Calculated properties

With TASK, we obtain for Sb_Si at a Si dangling-bond site backed by three C atoms near the SiO2/4H-SiC{0001} interface (0.8 Å into the 4H-SiC from its (0001) silicon-face interface with SiO2 (interface 1)) (remark: one site in one model; one charge is only metastable; the same calculation in HSE06 missed its lab check) a +2/+1 CTL referenced to the 4H-SiC VBM of -0.71 eV.